{"compound": "CsMgH₃", "space_group": "R3̄m", "method": "DFT-r2SCAN", "density [g/cm³]": 3.20, "energy above the convex hull of competing phases [meV per atom]": -1, "cohesive energy [eV per atom]": 2.21}
{"compound": "Ba₅Bi₂O₂", "space_group": "P4/mmm", "method": "r²SCAN+rVV10", "density [g/cm³]": 6.19, "energy above the convex hull of competing phases [meV per atom]": 42, "cohesive energy [eV per atom]": 4.37}
{"compound": "Ba4GaI3", "space_group": "P2/c", "method": "r²SCAN+rVV10", "density [g/cm³]": 4.75, "energy above the convex hull of competing phases [meV per atom]": 19, "cohesive energy [eV per atom]": 3.36, "N(EF) [per eV per atom]": 0.51}
{"compound": "Mg₇Au₂In", "space_group": "P4/mmm", "method": "r²SCAN+rVV10", "density [g/cm³]": 5.50, "energy above the convex hull of competing phases [meV per atom]": 100, "cohesive energy [eV per atom]": 2.55, "N(EF) [per eV per atom]": 0.30}
{"compound": "cubic perovskite potassium vanadium trifluoride", "method": "DFT-r2SCAN", "density [g/cm³]": 3.48, "energy above the convex hull of competing phases [meV per atom]": -17, "cohesive energy [eV per atom]": 4.72}
{"compound": "Ta₂Mo", "space_group": "I4/mmm", "method": "DFT-r2SCAN", "density [g/cm³]": 14.83, "energy above the convex hull of competing phases [meV per atom]": -2, "cohesive energy [eV per atom]": 7.29, "N(EF) [per eV per atom]": 0.92}
{"compound": "Gd₃GaO₆", "space_group": "Cmc2₁", "method": "DFT-r2SCAN", "density [g/cm³]": 7.64, "energy above the convex hull of competing phases [meV per atom]": -9, "cohesive energy [eV per atom]": 6.54}
{"compound": "Ti4TaC4", "space_group": "C2/m", "method": "DFT-r2SCAN", "density [g/cm³]": 6.73, "energy above the convex hull of competing phases [meV per atom]": 0, "cohesive energy [eV per atom]": 7.29, "N(EF) [per eV per atom]": 0.31}
{"compound": "sodium monouranate", "space_group": "Pbam", "method": "DFT-r2SCAN", "density [g/cm³]": 5.97, "energy above the convex hull of competing phases [meV per atom]": -28, "cohesive energy [eV per atom]": 5.53, "measured": "Na2UO4 (orthorhombic, Fmmm): density 5.51 g/cm³"}
{"compound": "Ag₃Ta₇O₁₉", "space_group": "P6₃/m", "method": "r²SCAN+rVV10", "density [g/cm³]": 9.05, "energy above the convex hull of competing phases [meV per atom]": 32, "cohesive energy [eV per atom]": 6.87}
{"compound": "Cu₂ZnSiTe₃S", "space_group": "Cm", "method": "r²SCAN+rVV10", "density [g/cm³]": 5.54, "energy above the convex hull of competing phases [meV per atom]": 45, "cohesive energy [eV per atom]": 3.46}
{"compound": "BaSrO₂", "space_group": "R3̄m", "method": "vdW-DF3-opt2", "density [g/cm³]": 5.63, "energy above the convex hull of competing phases [meV per atom]": 21}